Simulation summary

- Pd15InSn4 in P4/mmm: DFT-r2SCAN Pd 4d PDOS at EF (states/eV/Pd atom) 0.44, In 5s PDOS at EF (states/eV/In atom) 0.19, In 5p PDOS at EF (states/eV/In atom) 0.19, Sn 5s PDOS at EF (states/eV/Sn atom) 0.12, Sn 5p PDOS at EF (states/eV/Sn atom) 0.21